Crystal	Symmetry	Theory	Remark	Result
SrCu2SnSe4	I222	r2SCAN+rVV10	-	ρ 5.41 g/cm^3
Sc3SiN2	P63/mmc	DFT (r2SCAN)	-	G-modulus 114 GPa; Young modulus 274 GPa; Poisson ratio 0.20; ρ 3.83 g/cm^3; K 153 GPa; universal anisotropy 0.01
SrAuZn2Si	Imm2	DFT (r2SCAN)	-	L* value 80; CIELAB a* -1; CIE 1976 b* coordinate 2; C*ab 3
Rb2TlPuCl6	P21/c	hybrid DFT (HSE06)	-	calculated energy gap 3.5 eV
Hf2Fe3Co	R-3m	DFT (r2SCAN)	-	distance between the nearest iron and cobalt atoms 2.47 Å; distance between the nearest hafnium and iron atoms 2.89 Å
IrGaSn3	C2/m	DFT (r2SCAN)	-	bulk modulus K 87 GPa
SmTbS3	Pnma	r2SCAN shifted to the HSE06 gap	-	refractive index n along [100] at λ = 589 nm 2.85; index of refraction for b-polarized light (589 nm) 2.87; index of refraction for c-polarized light (589 nm) 2.88
Ca2Pd2AgAu5	P4/mbm	DFT (r2SCAN)	-	imaginary part of the dielectric constant due to interband transitions at 0.5 eV 97; imaginary part of the dielectric constant due to interband transitions at 0.75 eV 48; imaginary part of the dielectric constant due to interband transitions at 1 eV 31; imaginary part of the dielectric constant due to interband transitions at 1.25 eV 18; imaginary part of the dielectric constant due to interband transitions at 1.5 eV 13; imaginary part of the dielectric constant due to interband transitions at 2 eV 9.7
C10H12FNO3	P21	r2SCAN+rVV10	-	b-axis electron effective mass 1.3 m_e; electron mass parallel to the a-axis 2.0 m_e
Sr2TiPd3Sb4	P-4m2	DFT (r2SCAN)	-	orbital-resolved DOS at EF for Sr 4d (eV⁻¹ per Sr atom) 0.16; orbital-resolved DOS at EF for Ti 3d (eV⁻¹ per Ti atom) 1.32; orbital-resolved DOS at EF for Pd 4d (eV⁻¹ per Pd atom) 0.12; orbital-resolved DOS at EF for Sb 5s (eV⁻¹ per Sb atom) 0.023; orbital-resolved DOS at EF for Sb 5p (eV⁻¹ per Sb atom) 0.15
Sc2Ru3Sn5	I-43m	DFT (r2SCAN)	-	reflectance at 450 nm 49 %; reflectance at 550 nm 52 %; reflectance at 633 nm 47 %; reflectance at 650 nm 48 %
BaPtSb	P-6m2	r2SCAN+rVV10	-	C11 128 GPa; C12 86.2 GPa; C13 37.0 GPa; C33 75.6 GPa; C44 26.5 GPa
MgSnP	C2/m	r2SCAN+rVV10	-	Re(ε) at 633 nm 11; ε″(633 nm) 5.4
Na5PbO5	C2/m	hybrid DFT (HSE06)	-	largest magnitude of the magnetisation integrated over one O-centred atomic sphere 0.30 μB
SrZnGa	C2/m	DFT (r2SCAN)	metallic, and in good metals electrons carry most of the heat	Pugh's ratio B/G 1.54; vl 3.93 km/s; transverse acoustic velocity 2.32 km/s; mean acoustic wave velocity 2.57 km/s; characteristic Debye temperature Θ 267 K; minimum lattice thermal conductivity 0.58 W/m·K
TlAg2InBr6	R3	r2SCAN+rVV10	-	cell volume per atom 30 A^3/atom
Hf3Cu2Al4	C2/m	DFT (r2SCAN)	-	imaginary part of the dielectric constant due to interband transitions at 3 eV 14; imaginary part of the dielectric constant due to interband transitions at 5 eV 12
KLu(SeO4)2	R-3	DFT (r2SCAN)	-	DOS effective mass md* of the conduction band 0.57 m_e; Nc at room temperature 1.1e+19 per cm³; gap to the next-higher conduction band 1.29 eV; effective mass (holes) 9.0 m_e; valence band DOS mass 23 m_e; 300 K effective density of valence-band states NV 2.7e+21 per cm³
LaZnGa3	I4mm	DFT (r2SCAN)	-	ΔHf -0.6 eV/atom
NiCu2Zn	I-4m2	DFT (r2SCAN)	-	⟨V_Bader⟩(Ni) 11.9 Å3; ⟨V_Bader⟩(Cu) 11.5 Å3; ⟨V_Bader⟩(Zn) 11.2 Å3
Na4AlCr3O8	R-3m	r2SCAN+U	-	ΔHf -2.4 eV/atom
perovskite TbCrO3	-	r2SCAN+U	-	G-modulus 106 GPa; Young modulus 271 GPa; Poisson ratio 0.28; ρ 7.81 g/cm^3; K 209 GPa; universal anisotropy 0.16
CsPu(AsO4)2	P-3	r2SCAN+U	-	magnetization 0.16 T
FePd6Ag3	P21/m	DFT (r2SCAN)	-	occupation n_3d per Fe atom 6.3; DOS-weighted average of E − EF over occupied Fe 3d states -4.11 eV; occupation n_4d per Pd atom 9.4; DOS-weighted average of E − EF over occupied Pd 4d states -2.48 eV; occupation n_4d per Ag atom 9.8; DOS-weighted average of E − EF over occupied Ag 4d states -4.37 eV